Computed values

La2Te2S in R-3m
functional: HSE06+D3
formation energy: -1.82 eV per atom

Rb2LiCuMg2Te3Se in P1
functional: r²SCAN+rVV10
formation energy: -1.10 eV per atom

In2Mo2N3 in P-6m2
functional: r²SCAN+rVV10
formation energy: -0.45 eV per atom

Cs3RbTlAl3S8 in Cc
functional: r²SCAN
formation energy: -1.36 eV per atom

Mg3W2TeO12 in P2/c
functional: HSE06
formation energy: -2.18 eV per atom

ScHf3C4 in I4/m
functional: r²SCAN
formation energy: -0.92 eV per atom

BaSrMg2Ta2N6 in Pmmn
functional: PBEsol
formation energy: -1.18 eV per atom

Sn5As6 in P-3m1
functional: r²SCAN
formation energy: -0.02 eV per atom

YBe3 in R-3m
functional: r²SCAN
formation energy: 0.00 eV per atom

Zr2GeSeS4 in P21/m
functional: HSE06
formation energy: -1.37 eV per atom

WC-type NbN in P-6m2
functional: PBEsol
formation energy: -1.33 eV per atom
observed: NbN (phase not stated): formation enthalpy = -56.2 kcal/mol (298 K)

Pb2MgZn7Sn2O8 in P1
functional: r²SCAN+rVV10
formation energy: -1.32 eV per atom

Y4MgS7 in C2/m
functional: r²SCAN
formation energy: -2.26 eV per atom

Ge6Ir4Te3Se3 in R-3
functional: r²SCAN+rVV10
formation energy: -0.44 eV per atom

PbThO3 in P4/nmm
functional: HSE06
formation energy: -2.82 eV per atom

Pb2ZrO4 in P42/mbc
functional: r²SCAN
formation energy: -2.29 eV per atom